Simulation summary

[r2SCAN] YNi2B2C (I4/mmm): B–C nearest-neighbor distance = 1.49 Å, Ni–B nearest-neighbor distance = 2.08 Å, Y–C nearest-neighbor distance = 2.49 Å
[r2SCAN+U] barium copper cobalt fluoride (BaCuCoF6) (C2): Cu–F nearest-neighbor distance = 1.91 Å, Co–F nearest-neighbor distance = 2.00 Å, Ba–F nearest-neighbor distance = 2.60 Å